Simulation summary

transition-state theory on optB88-vdW//r2SCAN+rVV10 gives the reaction Ru(dmpd)* + H2 → RuH(dmpd)* + H* (with that H on an atom that held the fragment) on amorphous HfO2 with 6.7 OH per nm², carrying the product of O-H* + Ru(dmpd)2 → O-Ru(dmpd)* + Hdmpd (1.19 nm² cell, gas at 10 Pa) (remark: not checked against measurements; one patch of a glass that a learned potential made; the precursor's own reaction is doubtful; the product can fall back, so it assumes a further step that takes 1 s; the product is barely a minimum) a log10(r_net / s⁻¹) per site at 150 °C, competing reactions neglected of -19.5, a log10(r_net / s⁻¹) per site at 250 °C, competing reactions neglected of -17.8, a log10(r_net / s⁻¹) per site at 350 °C, competing reactions neglected of -16.7 and a log10(r_net / s⁻¹) per site at 450 °C, competing reactions neglected of -15.9.
transition-state theory on r2SCAN+rVV10 gives the reaction MoCl5 → MoCl4* + Cl* at a full inhibitor layer of octylphosphonic acid (bound by OctPO3H2 → PC8H18O3* + ½ H2; 5.0 per nm²) on pristine TiN(100) (1.78 nm² cell, gas at 10 Pa) (remark: not checked against measurements; a product has no bond to the surface, and might desorb; an unconfirmed saddle; the adsorbed precursor is ionized, so this holds only at about one per cell; the product can fall back, so it assumes a further step that takes 1 s; with estimated vibrations) a log10(r_net / s⁻¹) per site at 250 °C, competing reactions neglected of 0.8, a log10(r_net / s⁻¹) per site at 400 °C, competing reactions neglected of 0.0 and a log10(r_net / s⁻¹) per site at 550 °C, competing reactions neglected of -2.2.
transition-state theory on r2SCAN+rVV10 gives the reaction CoCp(CO)2 → Co(C5H5)(CO)* + CO* (CoCp(CO)2 = dicarbonyl(cyclopentadienyl)cobalt) at a full inhibitor layer of aniline (bound by aniline → C6H6N* + ½ H2; 5.4 per nm²), less one molecule per cell, on pristine Cu(111) (1.48 nm² cell, gas at 10 Pa) (remark: not checked against measurements; from a constrained structure, not a true saddle; the product can fall back, so it assumes a further step that takes 1 s; the top may be a constrained point on the way into the layer; with estimated vibrations) a log10(r_net / s⁻¹) per site at 150 °C, competing reactions neglected of -27.5, a log10(r_net / s⁻¹) per site at 250 °C, competing reactions neglected of -24.8 and a log10(r_net / s⁻¹) per site at 350 °C, competing reactions neglected of -22.9.
transition-state theory on optB88-vdW//r2SCAN+rVV10 gives the reaction C5H14NSi* → CH2* + C4H12NSi* at a full inhibitor layer of (dimethylamino)trimethylsilane (bound by SiMe3(NMe2) → SiC5H14N* + ½ H2; 2.0 per nm²) on bare W(110) (1.48 nm² cell) (remark: r2SCAN+rVV10 missed its lab check on layers' densities and losses; faster ways of decomposing weren't searched; the product can fall back, so it assumes a further step that takes 1 s; the products may lie far above their lowest places; with estimated vibrations) a log10(r_net / s⁻¹) per site at 150 °C, competing reactions neglected of 0.9, a log10(r_net / s⁻¹) per site at 250 °C, competing reactions neglected of 0.6, a log10(r_net / s⁻¹) per site at 350 °C, competing reactions neglected of 0.3 and a log10(r_net / s⁻¹) per site at 450 °C, competing reactions neglected of 0.1.
transition-state theory on r2SCAN+rVV10 gives the reaction Hf(NMe2)4 → C8H23HfN4* + H* (by C-H scission, on the surface's metal atoms; Hf(NMe2)4 = tetrakis(dimethylamido)hafnium) at a full inhibitor layer of aniline (bound by aniline → C6H6N* + ½ H2; 3.9 per nm²) on Mo(110) with a (2×1) array of threefold-coordinated O adatoms at a coverage of 0.5 ML (1.82 nm² cell, gas at 10 Pa) (remark: not checked against measurements; a product has no bond to the surface, and might desorb; assumes that the H is carried off; the inhibitors move aside, over an unknown barrier; with estimated vibrations) a log10(r_net / s⁻¹) per site at 150 °C, competing reactions neglected of -16.7, a log10(r_net / s⁻¹) per site at 250 °C, competing reactions neglected of -14.9 and a log10(r_net / s⁻¹) per site at 350 °C, competing reactions neglected of -13.7.
transition-state theory on ωB97M-V//r2SCAN+rVV10 gives the reaction O-H* + Si(nBu)(OH)3 → O-Si(nBu)(OH)2* + H2O (Si(nBu)(OH)3 = butyltrihydroxysilane) on methyl-functionalized amorphous SiO2 (model of SiOCH) with 2.8 Si-CH3/nm² and 1.4 OH/nm² (1.45 nm² cell, gas at 10 Pa) (remark: r2SCAN+rVV10 missed its lab check on sticking probabilities; one patch of a glass that a learned potential made; the slab may have a lower form) a log10(r_net / s⁻¹) per site at 150 °C, competing reactions neglected of -7.9, a log10(r_net / s⁻¹) per site at 250 °C, competing reactions neglected of -7.2, a log10(r_net / s⁻¹) per site at 350 °C, competing reactions neglected of -6.7 and a log10(r_net / s⁻¹) per site at 450 °C, competing reactions neglected of -6.3.
transition-state theory on r2SCAN+rVV10 gives the reaction [C5H14NSi]* + RuCpEt(CO)2 → Et* + [C5H14NSi]Ru(C5H5)(CO)2* (RuCpEt(CO)2 = dicarbonyl(cyclopentadienyl)(ethyl)ruthenium) at a full inhibitor layer of (dimethylamino)trimethylsilane (bound by SiMe3(NMe2) → SiC5H14N* + ½ H2; 1.9 per nm²) on pristine Ru(0001) (1.57 nm² cell, gas at 10 Pa) (remark: not checked against measurements; from a constrained structure, not a true saddle; the final products' energy is unknown; with estimated vibrations) a log10(r_net / s⁻¹) per site at 150 °C, competing reactions neglected of -36.5, a log10(r_net / s⁻¹) per site at 250 °C, competing reactions neglected of -30.1 and a log10(r_net / s⁻¹) per site at 350 °C, competing reactions neglected of -25.7.
transition-state theory on HSE06-D3(BJ)//r2SCAN+rVV10 predicts that the reaction C10H23OSi* + H2 → C10H24OSi + H* at a full inhibitor layer of (dimethylamino)dimethyl(octyl)silane (bound by SiMe2(nOct)(NMe2) + H* → SiC10H23* + C2H7N; 2.7 per nm²) on OH-terminated amorphous Al2O3 (7.2 OH nm⁻²) (1.11 nm² cell, gas at 10 Pa) (remark: r2SCAN+rVV10 missed its lab check on layers' densities and losses; crowded by its periodic images; includes a surface proton's move; one patch of a glass that a learned potential made; the loss may only thin the layer; the slab has a lower form) has a log10(r_net / s⁻¹) per site at 150 °C, competing reactions neglected of -19.7, a log10(r_net / s⁻¹) per site at 250 °C, competing reactions neglected of -14.0, a log10(r_net / s⁻¹) per site at 350 °C, competing reactions neglected of -11.1 and a log10(r_net / s⁻¹) per site at 450 °C, competing reactions neglected of -9.2.